{"compound": "displacement of one H2O from [Co(H2O)6]²⁺(aq) by SO3²⁻(aq) to form [Co(SO3)(H2O)5](aq)", "system": "ligand, in any protonation state: sulfite", "method": "PBE0-D3(BJ)/SMD//B3LYP-D4 with 12 explicit outer waters", "remark": "the same calculation in ωB97M-V/SMD missed its lab check; the method's mean absolute error on like measurements is 2.2 log units", "base-10 logarithm of the binding constant K at 25 °C": 7.5}
{"compound": "aqueous-phase ligand substitution [Pb(H2O)6]²⁺ + C2H4NO2⁻ → [Pb(C2H4NO2)(H2O)3]⁺ + 3 H2O", "system": "ligand, in any protonation state: glycinate", "method": "ωB97M-V/C-PCM//B3LYP-D4 with no outer waters", "remark": "the same calculation in ωB97M-V/SMD missed its lab check", "base-10 logarithm of the binding constant K at 25 °C": 17.6}
{"compound": "ligand substitution in water (HPO4²⁻ + [La(H2O)9]³⁺ ⇌ [La(HPO4)(H2O)7]⁺ + 2 H2O)", "system": "ligand, in any protonation state: phosphate", "method": "ωB97M-V/SMD//B3LYP-D4 with 12 explicit outer waters", "remark": "this method missed its lab check; the method's mean absolute error on like measurements is 1.8 log units", "base-10 logarithm of the binding constant K at 25 °C": 4.5, "standard Gibbs free energy of reaction at 25 °C [kJ mol⁻¹]": -25.7}
{"compound": "[Co(H2O)6]²⁺ + CH2N5⁻ = [Co(CH2N5)(H2O)5]⁺ + H2O (aqueous)", "system": "ligand, in any protonation state: 5-aminotetrazolate", "method": "LC-ωPBE-D3(BJ)/SMD//B3LYP-D4 with no outer waters", "remark": "the same calculation in ωB97M-V/SMD missed its lab check; the method's mean absolute error on like measurements is 8.8 log units", "base-10 logarithm of the binding constant K at 25 °C": 6.2}
{"compound": "ligand exchange reaction [Al(H2O)6]³⁺ + HO2⁻ → [Al(HO2)(H2O)5]²⁺ + H2O in water", "system": "ligand, in any protonation state: peroxide", "method": "PBE0-D3(BJ)/SMD//B3LYP-D4 with 12 explicit outer waters", "remark": "the same calculation in ωB97M-V/SMD missed its lab check; the method's mean absolute error on like measurements is 2.2 log units", "base-10 logarithm of the binding constant K at 25 °C": 6.3}
{"compound": "conversion of [Pb(NH2OH)(H2O)5]²⁺ to [Pb(NH2OH)2(H2O)3]²⁺ in water with uptake of one NH2OH and loss of 2 H2O", "system": "ligand, in any protonation state: hydroxylamine", "method": "ωB97M-V/C-PCM//B3LYP-D4 with no outer waters", "remark": "the same calculation in ωB97M-V/SMD missed its lab check", "base-10 logarithm of the binding constant K at 25 °C": 1.0}
{"compound": "the aqueous equilibrium [Ca(H2O)9]²⁺ + NH2OH ⇌ [Ca(NH2OH)(H2O)7]²⁺ + 2 H2O", "system": "ligand, in any protonation state: hydroxylamine", "method": "ωB97M-V/C-PCM//B3LYP-D4 with no outer waters", "remark": "the same calculation in ωB97M-V/SMD missed its lab check", "base-10 logarithm of the binding constant K at 25 °C": -1.6}
{"compound": "ligand exchange reaction [Ga(H2O)6]³⁺ + H3SiO4⁻ → [Ga(H3SiO4)(H2O)5]²⁺ + H2O in water", "system": "ligand, in any protonation state: silicate", "method": "r²SCAN-D4/SMD//B3LYP-D4 with 12 explicit outer waters", "remark": "the same calculation in ωB97M-V/SMD missed its lab check; the method's mean absolute error on like measurements is 1.9 log units", "base-10 logarithm of the binding constant K at 25 °C": 5.6}